Task: estimate the DFT-PBE result for B6 Ta1 Ti2 in P6/mmm.
Answer: incompressibility 272 GPa

Task: estimate the r²SCAN+rVV10 result for Br2 N2 Pt1 U1 in Pmma.
Answer: volume per atom 19.5 A^3/atom

Q: What does DFT-r2SCAN give for Co3 Ga1 in Pm-3m?
A: The maximum local moment m_max is 1.79 μB, the magnetisation μ0M is 1.25 T and the magnitude of the spin polarisation P at the Fermi energy is 67 %.

In experiments on InBr (Cmcm), the formation enthalpy is -0.9084 eV/atom (298.15 K).
Q: What does DFT-r2SCAN give for indium(I) bromide in Cmcm?
A: The E_f is -0.77 eV atom⁻¹.